DFT results

With HSE06-D3(BJ)//r2SCAN+rVV10, we obtain for the reaction Cl* + H* → HCl(g) (recombinative desorption) at neighbouring atoms of two dimers in one row (Si-Cl and Ge-H) on Si(001)-(2×1) with no spectator adsorbates around the reaction site (in-plane supercell area 2.36 nm²) (remark: not checked against measurements; the reference surface relaxed to a lower form) a ΔE_rxn (separated products) of 2.24 eV.

With r2SCAN+rVV10, we obtain for a Pca2_1 ZrO2 (100) slab in vacuum (6 cation layers) (polar axis c, 1×2 cell, bare, doped with 1 Al for Zr and 1 interstitial H per 51 Å² cell, dopants in the second cation layer) (remark: not checked against measurements; the doped film is only metastable) a solution energy E_sol of Al from corundum and H2O, with release of monoclinic ZrO2 of 0.227 eV per Al and a doping-induced change in the vacuum level difference (dopant-side surface minus opposite surface) of -0.31 eV.

With RPBE, we obtain for W (space group Im-3m) (under a constant hydrostatic tension of 2 GPa, in tension along [111], other stresses relaxed, stress and strain counted from the hydrostatic state) a true axial stress σt under 1% tensile strain of 3.43 GPa, a true axial stress σt under 2.5% tensile strain of 7.92 GPa, a true axial stress σt under 5% tensile strain of 14.1 GPa, a true axial stress σt under 7.5% tensile strain of 19.4 GPa, a true axial stress σt under 10% tensile strain of 23.1 GPa and a true axial stress σt under 12.5% tensile strain of 26.5 GPa.

Calculations on the gas-phase reaction [InMe2(OMe)]2 → 2 InMe2(OMe) with PBE0-D3(BJ) (remark: not checked against measurements) yield a ΔH_diss at 298 K of 196.2 kJ/mol and a reaction entropy ΔSr (298 K, 1 bar) of 200 J/(mol K).

With LAK on r2SCAN geometries, we obtain for an O atom (bonded to 1 Ga and 2 Zn; 2.73 Å from the defect) at an O vacancy holding one H (charge -1; as H on metal; the missing O was bonded to 2 Ga and 2 Zn; nearest metals Ga at 1.8 Å, Ga at 2.2 Å, Zn at 2.4 Å, Zn at 2.6 Å and Zn at 2.9 Å) in amorphous indium gallium zinc oxide with an atomic ratio of In:Ga:Zn = 1:3:6 (remark: such values missed their lab check; a learned potential made the glass; metals trap two of the electrons, and in HSE06 such forms are almost never as stable as charge +1) a C_Q (e²qQ/h) of ¹⁷O of 5.26 MHz.

With r2SCAN+rVV10, we obtain for a C atom (bonded to H, 2 C and Co, and to 2 Mo of the surface) of intact adsorbed CoCp2 on clean Mo(110) surface (coverage = 0.89/nm2) (remark: partly dissociated, with a bond stretched by over 18%) a z − z(top heavy atom of the adsorbate-free surface) of 1.9 angstrom.

With r2SCAN+rVV10, we obtain for a parallel bilayer of WSe2 with its upper layer shifted 5/12 of the cell's long diagonal from AbA AbA stacking (at -1% biaxial strain, sites lettered from the bottom, anions in capitals, AbA BcB is at 1/3) (remark: not checked against measurements) an energy relative to AbA BcB stacking of 7.75 meV per unit cell, an interlayer spacing d (between the facing atomic planes) of 3.355 angstrom and an electrostatic potential difference (vacuum above minus vacuum below) of -28.4 mV.

With r²SCAN, we obtain for GaN (P63mc) at a doping level of 1.2×10²¹ cm⁻³ (2.78% substitution of N by O) (neutral dopants in a periodic supercell, undoped r2SCAN lattice parameters, without SOC) (remark: the same calculation in HSE06 missed its lab check) an absorption-edge blueshift of the pristine host in the rigid-band approximation (RBA) at equivalent electron doping of 1.526 eV, a Drude effective mass of the dopant-free host with as many conduction electrons, modelled with rigid bands of 0.463 m_0 and an unscreened plasma frequency ħω_p (rigid-band model of the undoped host, same electron density) of 1.91 eV.

Calculations on the reaction C4H9S* + H* → BuSH at a full inhibitor layer of butanethiol (bound by BuSH + OH* → C4H9S* + H2O; 2.7 per nm²) on amorphous TiO2 with 4.1 OH per nm² (1.46 nm² cell) with transition-state theory on rev-vdW-DF2//r2SCAN+rVV10 (remark: r2SCAN+rVV10 missed its lab check on layers' densities and losses; a higher saddle may lie on the way; one patch of a glass that a learned potential made; the loss may only thin the layer; the reference surface relaxed to a lower form) yield a log10(r_net / s⁻¹) per site at 150 °C, competing reactions neglected of 4.8, a log10(r_net / s⁻¹) per site at 250 °C, competing reactions neglected of 6.3, a log10(r_net / s⁻¹) per site at 350 °C, competing reactions neglected of 7.3 and a log10(r_net / s⁻¹) per site at 450 °C, competing reactions neglected of 8.1.

Calculations on electron-attachment-induced dissociation of gaseous PbS into Pb⁻ and a neutral sulfur atom with r2SCAN-D4//ωB97X-D3(BJ) (remark: not checked against measurements) yield a reaction threshold energy from thermochemistry at 0 K of 3.21 eV.

With r2SCAN+rVV10, we obtain for the ligand transfer F* + Al(CH3)3 → CH3* + AlF(CH3)2, which hands CH3 to a top Al atom (originally bonded to 2 O and 2 F) on fluorinated α-Al2O3(0001) with 10.2×10¹⁴ F/cm² (1.37 nm² slab cell) (remark: the saddle may be that of another motion; the starting site has a lower form) a r(C-Al) at the TS, bond formed of 1.95 angstrom, a r(Al-F) at the TS, bond formed of 1.76 angstrom, an Al-C separation at the saddle point (bond broken in the reaction) of 3.13 angstrom, a F-Al separation at the saddle point (bond broken in the reaction) of 1.87 angstrom and a ν_imag of the transition state (lower bound) of 41 cm^-1.

With scalar-relativistic r2SCAN, we obtain for an isolated neutral Na–Tc atom pair (lowest-lying state found, measured from the free-atom dissociation limit) (remark: not checked against measurements; r2SCAN's free Tc atom has a configuration that isn't the lowest in CCSD(T)) an interaction energy at a separation of 2.4 Å of -0.459 eV.

Calculations on Hg on Zn's site at the I1 stacking fault on (0001) in ZnO (space group P63mc) (charge 0) with r²SCAN (remark: not checked against measurements) yield a ΔE_seg (site adjacent to the fault plane, nearest position, negative = segregation favored) of -0.037 eV and a Δγ per 1% of sites (dilute random solution estimate) of -0.3 mJ/m².

With PBEsol, we obtain for amorphous Pt2Al3 (melt-quenched) (remark: a learned potential made the glass) a shortest Pt–Pt distance of 2.69 angstrom, a shortest Pt–Al distance of 2.36 angstrom and a shortest Al–Al distance of 2.58 angstrom.

With HISS, we obtain for a substitutional Se impurity in Ge (N↑ − N↓ equivalent to 1 μB at q = +1 and 0 μB at q = 0) a generalized coordinate change ΔQ, charge states +1/0 of 0.51 amu^½ Å and a max. atomic displacement, +1/0 of 0.01 angstrom.

With CCSD(T)//ωB97X-D3(BJ), we obtain for the gas-phase reaction HF + cyclo[CH2SiH2CH2SiH2] → CH3SiH2CH2SiH2F (second reactant: a molecular model of a carbosilane ring of two Si; surface modeled: a low-k organosilicate) (remark: not checked against measurements) an enthalpic barrier at 298 K from infinitely separated reactants along the singlet reaction path of 108.3 kJ/mol.